Calculated properties

| Formula | Functional | Remark | log₁₀ of the upper-bound high-pressure-limit rate coefficient in s⁻¹ at 200 °C | log₁₀ of the upper-bound high-pressure-limit rate coefficient in s⁻¹ at 300 °C | log₁₀ of the upper-bound high-pressure-limit rate coefficient in s⁻¹ at 400 °C |
|---|---|---|---|---|---|
| gas-phase reaction SiH2(NMe2)2 → SiH(NMe2)2 + H | a collision-limit estimate on r2SCAN-D4//PBE0-D3(BJ) | not checked against measurements | -23.0 | -16.0 | -11.0 |
| the gas-phase reaction GaH2(OH) → GaH(OH) + H | a collision-limit estimate on PBE0-D3(BJ) | not checked against measurements | -18.3 | -12.2 | -7.9 |